Computed values

* beta-Si3N4 in P63/m, interstitial Na: DD-RSH-CAM (remark: a lower state may be missing; a further charge may be stable; this method missed its lab check) most positive stable charge state 1 e, lowest stable net charge 0.00 e
* zinc-blende GaP in F-43m, interstitial N: DFT-HSE06 (remark: a lower state may be missing; this method missed its lab check) most positive stable charge state 1 e, lowest stable net charge -1 e